Compound & Space group & Theory & Result \\
\hline
La6Mg23S & Fm-3m & DFT (r2SCAN) & N(E_F) 0.72 per eV per atom \\
triclinic C₁₇H₁₆O₃S & P1̄ & hybrid DFT (HSE06) & calculated min. direct gap 3.86 eV; calculated band gap in the presence of spin-orbit coupling 3.86 eV \\
monoclinic MoBr₃Cl & C2/m & r²SCAN+U+rVV10 & formation energy per atom -0.7 eV atom⁻¹ \\
monoclinic Pd₆RhTa₂ & C2/m & DFT (r2SCAN) & perceptual lightness L* 79; color coordinate a* 1; CIELAB b* (+ yellow, − blue) 0.00; C* 1 \\